| compound | space group | system | method | result | lab value |
|---|---|---|---|---|---|
| Ni8Ru | I4/mmm | - | LDA | maximum atomic magnetic moment μ_max 0.72 Bohr magnetons; μ_0M_s 0.57 T; Fermi-level spin polarization magnitude 28 %; ferromagnetic stabilization energy relative to the lowest competing magnetic order 11 meV per magnetic atom | - |
| AgSnON | Pmc21 | (010) surface | r2SCAN | ionization potential 5.71 eV | - |
| Zn2SiS4 | I-4 | temperature: 300 | r2SCAN | c-axis lattice thermal conductivity at 300 K from the Boltzmann transport equation with r2SCAN 10.58 W/(m K) | - |
| La4SnBi2 | I-42d | (310) face | r2SCAN+rVV10 | specific surface energy 0.96 J/m² | - |
| HfNb3C4 | Cmmm | - | r2SCAN | bulk elastic modulus 296 GPa | - |
| KPt2In5 | Immm | - | r2SCAN | formation energy -0.46 eV atom⁻¹ | - |
| Y4Mg3Ir2 | P2/m | - | LDA | bulk elastic modulus 57 GPa | - |
| ThCu2Si2 | I4/mmm | - | r2SCAN | theoretical density 8.35 g/cm3; signed distance to the hull of all other phases (positive above) -77 meV/atom; cohesive energy 5.21 eV atom⁻¹; density of states at the Fermi energy 0.27 per eV per atom | - |
| ZnAs | Pbca | - | r2SCAN | r2SCAN-BTE phonon thermal conductivity at 300 K, maximised over all directions 3.57 W/(m K); increase in κ_L from natural abundance to isotopically pure at 300 K in r2SCAN 0.52 % | - |
| HfZrO4 | P2_1/c | - | DD-r2SCANH with spin-orbit coupling | calculated electronic band gap 6.24 eV | - |
| portlandite (Ca(OH)2) | - | - | optB86b-vdW | formation energy -1.98 eV atom⁻¹ | formation enthalpy -235.8 kcal/mol (portlandite, 298 K) |
| SiTeS | P-1 | - | HSE06 | formation energy -0.42 eV atom⁻¹ | - |
| PdIr2F9 | P321 | - | r2SCAN | bulk elastic modulus 37 GPa | - |
| In3GaSb4 | I-42m | - | HSE06+D3 | calculated minimum direct band gap 0.67 eV; calculated band gap with SOC 0.42 eV; theoretical density 5.88 g/cm3; signed distance to the hull of all other phases (positive above) 6 meV/atom | - |
| YZr3N4 | Cmmm | spin-orbit: if heavy | r2SCAN | e-ph-limited resistivity at 300 K, minimised over current direction 17.21 μΩ-cm; ρ_max/ρ_min over crystal directions 1.05; phonon-limited resistivity at 77 K from the Ziman formula (r2SCAN, including any spin-orbit correction) 1.54 μΩ-cm; d ln ρ_e-ph/dT at T = 300 K (r2SCAN, SOC-corrected where applicable) 0.434 % per K; electron Drude lifetime τ_D at T = 300 K from r2SCAN, with spin–orbit correction if any 6.0 fs; plasma frequency (r2SCAN, with any SOC correction) 6.81 eV | - |
| Be5Te3Se2 | I-4m2 | - | derived from AMSET without the carriers' screening of phonons (r2SCAN's bands fitted to HSE06's, with spin-orbit coupling), and from the phonons' Boltzmann equation (r2SCAN+rVV10) | ZT_max (p-type, T = 600 K, κ_ph scaled from 300 K) 0.0368 | - |
| DyCo2Ge2 | I4/mmm | - | r2SCAN | formation energy -0.56 eV atom⁻¹ | - |
| CaSc2O4 | Pnma | - | Boltzmann equation in the hybrid HSE06 | proportion of lattice thermal conductivity due to interband phonon tunnelling at 300 K (Boltzmann transport, HSE06) 10.00 %; κ_L anisotropy (max/min) at 300 K from the HSE06 phonon BTE 2.38; lattice thermal conductivity along the least conductive direction at 300 K (BTE, HSE06) 4.64 W/(m K); mean relative phonon linewidth at 300 K (BTE, HSE06) 1.90 %; average lattice thermal conductivity at 300 K from the Boltzmann transport equation (HSE06) 6.77 W/(m K); orientation-averaged phonon thermal conductivity at 300 K for a crystallite size of 20 nm, calculated with the HSE06 hybrid functional 3.76 W/(m K) | - |
| ScFeGe | P-62m | - | r2SCAN | shear modulus G 73 GPa; elastic modulus 181 GPa | - |
| Sc8InS4 | I4/m | - | r2SCAN | second-highest principal plasma energy divided by the highest 0.62; fraction of incident solar radiation absorbed by a flat surface 49 %; light transmittance τ_v of a layer of thickness 10 nm under daylight illumination 36 %; −ε_1/ε_2 at 633 nm 0.00; reflectivity at 633 nm 45 %; reflectance difference between polarizations at 633 nm 1 points | - |
| Pd5P | C2/m | - | r2SCAN | shear modulus G 31 GPa; elastic modulus 86 GPa | - |
| BiTe2S6 | C2/m | - | vdW-DF-cx | theoretical density 5.02 g/cm3; signed distance to the hull of all other phases (positive above) 95 meV/atom; density of states at the Fermi energy 0.60 per eV per atom | - |
| Sc3IrO6 | R-3 | - | r2SCAN | calculated electronic band gap 2.51 eV | - |
| orthorhombic SrCeO3 | - | - | AMSET (on r2SCAN's bands) | photodiode electron mobility μ_n 0.3 cm2/V·s; μ_p in the photodiode 4.4 cm2/V·s | - |
| Mg4TeSe3 | Pmn2_1 | temperature: 300 | Boltzmann equation in r2SCAN+rVV10 | κ_l,avg (300 K, phonon BTE, r2SCAN) 9.08 W/(m K); worst-direction phonon thermal conductivity k_ph at 300 K (Boltzmann transport, r2SCAN) 8.31 W/(m K); ratio of maximum to minimum directional lattice thermal conductivity at 300 K from the Boltzmann transport equation with the r2SCAN functional 1.24; mean relative phonon linewidth at 300 K (BTE, r2SCAN) 0.79 %; Wigner coherence term as a fraction of the total lattice thermal conductivity at 300 K (r2SCAN, Boltzmann transport) 1.26 % | - |
| Ca2Ge | Pnma | gap: own, wavelength: 589, thickness: 500 | r2SCAN with independent particles and r2SCAN+rVV10's gap | polarization-dependent absorption edge shift 0.49 eV; α at λ = 589 nm 56.76 per μm; theoretical maximum solar cell efficiency for a film 500 nm thick 12.5 %; high-frequency dielectric constant ε_∞ in the independent-particle approximation 13.48 | - |
| Er6Ga2Al | Immm | - | r2SCAN+rVV10 | second-highest principal plasma energy divided by the highest 0.83; fraction of incident solar radiation absorbed by a flat surface 44 %; light transmittance τ_v of a layer of thickness 10 nm under daylight illumination 29 %; −ε_1/ε_2 at 633 nm 0.21; reflectivity at 633 nm 55 %; reflectance difference between polarizations at 633 nm 10 points | - |
| BaCuO2 | P4/mmm | - | r2SCAN+U | maximum atomic magnetic moment μ_max 0.52 Bohr magnetons; μ_0M_s 0.00 T; ferromagnetic stabilization energy relative to the lowest competing magnetic order -105 meV per magnetic atom | - |
| Mg2ZnO3 | P-3m1 | (10-12) face | r2SCAN | ionization potential 5.22 eV | - |
| Fe2Co3Ge | P-3m1 | (0001) face | r2SCAN | specific surface energy 2.18 J/m² | - |
| La2O2Te | I4/mmm | - | r2SCAN | formation energy -3.31 eV atom⁻¹ | - |
| AsPO5 | P2_12_12_1 | (010) face | r2SCAN | ionization potential 9.47 eV | - |